Simulation summary

We ran transition-state theory on HSE06-D3(BJ)//r2SCAN+rVV10 on the reaction O-As(NMe2)2* + H2O → O-As(NMe2)(OH)* + HNMe2 (co-reactant's ligand exchange; following O-H* + As(NMe2)3 → O-As(NMe2)2* + HNMe2; the grafted As is bonded to one O of the surface) on (101) surface of α-cristobalite SiO₂ with 4.9 Q³ silanols per nm² (periodic cell with a 1.63 nm² cross section) (remark: r2SCAN+rVV10 missed its lab check on barriers) and found that its log10 of the rate constant of crossing the barrier in s⁻¹ (from the adsorbed state, 300 °C) is 1.8 and its log10 of the rate constant of crossing the barrier in s⁻¹ (from the adsorbed state, 400 °C) is 3.4.